Al2Ge2O7 in C2/c, (001) surface, 9.1 Å film by DFT-PBEsol => ionisation energy 8.0 eV
beta-LiAl in Fd-3m, (110) surface, 4.5 Å film by DFT-r2SCAN => density of states within about 0.2 eV of the Fermi energy 0.310 states/eV per atom
B4 magnesium selenide(112̄0), film 10.5 angstroms in thickness by DFT-PBEsol => ionisation energy 6.3 eV
HgSe in R3m, As substituting for Se, under -1.2% of biaxial strain in the (111) plane, 1 in 16 by AM05 => substitutional energy 1.0 eV